compound  case  method  remark  reactive adsorption energy from the gas (negative if exothermic) [eV]
HCOOH adsorbed on Si(110), with one H on each top Si atom  coverage 0.80 per nm², reacted: CH3O2 (with H from the surface, on Si)  r²SCAN+rVV10  not checked against measurements; other products may be lower  -1.10
acetone adsorbed on amorphous SiO2 with 4.1 Si-CH3 per nm²  coverage 0.69 per nm², reacted: C4H9O (with CH3 from the surface, on Si)  rev-vdW-DF2//r²SCAN+rVV10  not checked against measurements; one small patch, and a learned potential made the glass; other products may be lower  -1.50
BuPO3H2 adsorbed on amorphous HfO2 with 6.7 OH per nm²  coverage 0.42 per nm², reacted: split into C4H10PO3 (on Hf) and H (on O), 1 O-H bond opened  ωB97M-V//r²SCAN+rVV10  not checked against measurements; one small patch, and a learned potential made the glass; other products may be lower  -2.66